{"compound": "Sc₂Se₃ (scandium sesquiselenide)", "system": "ultrathin sheet", "method": "PBEsol", "calculated band gap [eV]": 1.22}
{"compound": "AgSTeY", "space_group": "Pmm2", "system": "lattice fixed to that of ScAgSTe", "method": "HSE06", "calculated band gap [eV]": 0.89}
{"compound": "AlAs₄In₃", "space_group": "P3m1", "method": "RPBE", "calculated band gap [eV]": 0.00}
{"compound": "Ba3ZrTi2O9", "space_group": "Pmm2", "system": "+1.2% biaxial strain in the (001) plane", "method": "r²SCAN", "calculated band gap [eV]": 2.52}